Calculated properties

TaNb$_4$CN$_4$ (110) surface [I4mm, #107], 6.6-Å-thick slab by HSE06 hybrid DFT → near-Fermi-level density of states (DOS, window half-width ≈ 0.2 eV) 0.360 states/eV per atom
MoPd$_5$ (10-10) surface [P-62m, #189], 8.3-Å-thick slab by N12 → near-Fermi-level density of states (DOS, window half-width ≈ 0.2 eV) 1.050 states/eV per atom
LuIrSn [P-62m, #189] by DFT (PBEsol) → near-Fermi-level density of states (DOS, window half-width ≈ 0.2 eV) 0.550 states/eV per atom
TaNb$_2$Co$_9$, film with its surfaces parallel to the (0001) planes, slab thickness of about 12 Å, surface indexed in the ordered cell by HSE06 hybrid DFT → near-Fermi-level density of states (DOS, window half-width ≈ 0.2 eV) 0.290 states/eV per atom, spin polarization near the Fermi level -6.91 %, maximum atom-resolved spin moment 1.783 μB
Ni$_4$Al (001) surface [I4/m, #87], 7.1-Å-thick slab by rVV10 → near-Fermi-level density of states (DOS, window half-width ≈ 0.2 eV) 1.614 states/eV per atom
CuPtSb (001) surface [Cmce, #64], 9.7-Å-thick slab by HSE06 hybrid DFT → near-Fermi-level density of states (DOS, window half-width ≈ 0.2 eV) 0.366 states/eV per atom
TiSiGe [Fdd2], (010) surface, 8.6 Å film by DFT (PBEsol) → near-Fermi-level density of states (DOS, window half-width ≈ 0.2 eV) 0.903 states/eV per atom
YCuBi₂ [P4/nmm], (101) surface, slab thickness = 8.1 Å by r²SCAN+SOC → near-Fermi-level density of states (DOS, window half-width ≈ 0.2 eV) 0.212 states/eV per atom
ZrPtIn [F-43m, #216] by r²SCAN+SOC → near-Fermi-level density of states (DOS, window half-width ≈ 0.2 eV) 1.694 states/eV per atom, mean carrier speed at the Fermi energy 1.553 10⁵ m/s
La$_3$RhNi$_2$Sn$_3$ (10-10) surface [P-62m, #189], 6.4-Å-thick slab by DFT (PBEsol) → near-Fermi-level density of states (DOS, window half-width ≈ 0.2 eV) 0.913 states/eV per atom
LaAg3In2 [P63/mmc], (10-10) surface, 12.4 Å film by vdW-DF3-opt1 (remark: doubtful) → near-Fermi-level density of states (DOS, window half-width ≈ 0.2 eV) 0.504 states/eV per atom
Sc$_5$Ru$_4$Rh [P4/mmm, #123] by HISS → near-Fermi-level density of states (DOS, window half-width ≈ 0.2 eV) 0.437 states/eV per atom
Ti$_3$Ni (001) surface [Cmcm, #63], 4.1-Å-thick slab by HSE06 hybrid DFT → near-Fermi-level density of states (DOS, window half-width ≈ 0.2 eV) 1.087 states/eV per atom
BaMnIrAs$_2$ [I-4m2, #119] by HSE06 hybrid DFT (remark: not the ground state) → near-Fermi-level density of states (DOS, window half-width ≈ 0.2 eV) 0.431 states/eV per atom, spin polarization near the Fermi level 16.61 %, maximum atom-resolved spin moment 4.018 μB
CaAu$_2$GaAl (100) surface [P4/nmm, #129], 4.3-Å-thick slab by optPBE-vdW (remark: doubtful) → near-Fermi-level density of states (DOS, window half-width ≈ 0.2 eV) 0.470 states/eV per atom
AgCuAl$_3$ [P-3m1, #164] by r2SCAN meta-GGA → near-Fermi-level density of states (DOS, window half-width ≈ 0.2 eV) 0.241 states/eV per atom